Simulation summary

crystal & case & functional & remark & quadrupole coupling constant C_Q of ¹¹⁵In [MHz] & asymmetry parameter η of the electric field gradient tensor \\
\hline
amorphous InGaZnO4 of low density (4.75 g/cm³) & In atom (bonded to 6 O; 2.71 Å from the defect) at an O vacancy holding two H (charge +2; as one H on metal and a hydroxyl; the missing O was bonded to 1 In, 1 Ga and 1 Zn; nearest metals Ga at 1.8 Å, In at 2.1 Å, Zn at 2.6 Å, Ga at 3.1 Å and Zn at 3.8 Å) & r²SCAN & such values missed their lab check, which had only other elements; a learned potential made the glass & -230 & 0.22 \\